We ran r2SCAN+rVV10 on CsKSiTeSe2 (space group P-1) and found that its ⟨q_Bader⟩(Cs) is 0.80 e, its ⟨q_Bader⟩(K) is 0.82 e, its ⟨q_Bader⟩(Si) is 1.74 e, its ⟨q_Bader⟩(Te) is -0.77 e and its ⟨q_Bader⟩(Se) is -1.30 e. We ran r²SCAN on monoclinic Mo2HoSbO9 (space group No. 15) and found that its ⟨q_Bader⟩(Ho) is 2.34 e, its ⟨q_Bader⟩(Mo) is 2.75 e, its ⟨q_Bader⟩(Sb) is 2.02 e and its ⟨q_Bader⟩(O) is -1.10 e. We ran r²SCAN on monoclinic Pt2Ba6N (space group No. 14) and found that its electric field gradient Vzz at N is 1.08 ×10²¹ V/m², its (Vxx − Vyy)/Vzz at the N site is 0.77, its magnitude of the N quadrupole coupling constant is 0.534 MHz and its frequency of the uppermost N NQR line is 0.503 MHz. We ran r2SCAN+rVV10 on trigonal IrNaRbCl6 (space group No. 149) and found that its spacing between the uppermost valence band and the next one of like spin is 0.00 eV. When monoclinic TiLiRb2Br6 (space group No. 12) is calculated with r2SCAN+U+rVV10, the heat of formation is -1.76 eV/atom. When Fe4Pt5Ag (space group P4/mmm) is calculated with r²SCAN, the reflectance at 450 nm is 59 %, the reflectance at 550 nm is 60 %, the reflectance at 633 nm is 58 % and the reflectance at 650 nm is 59 %. We ran r²SCAN on rhombohedral Al15Mg2Sr2 (space group No. 166) and found that its reflectance trough wavelength is 700 nm and its dip reflectivity R_dip is 77 %. When monoclinic Fe2MnLa2 (space group No. 12) is calculated with r²SCAN, the Fermi-level density of states is 0.80 per eV per atom. When orthorhombic Ga2Na2SiS6 (space group No. 43) is calculated with r²SCAN, the volume per atom is 23.2 Å3/atom. We ran r²SCAN on monoclinic GeN4H10F6 (space group No. 14) and found that its r2SCAN band gap without spin-orbit coupling is 5.75 eV. When tetragonal AuCaSr2N (space group No. 123) is calculated with r2SCAN+rVV10, the unscreened intraband plasma energy is 3.26 eV, the minimum unscreened plasma energy over polarizations is 3.15 eV, the energy of the lowest plasmon mode is 9.28 eV, the total solar absorptance of an opaque surface is 54 %, the fraction of daylight transmitted by a 10-nm-thick film is 70 % and the energy width ΔE of the hyperbolic window is 0.00 eV. When triclinic C20H13BrO5 (space group No. 2) is calculated with r2SCAN+rVV10, the me* is 10.00 mₑ.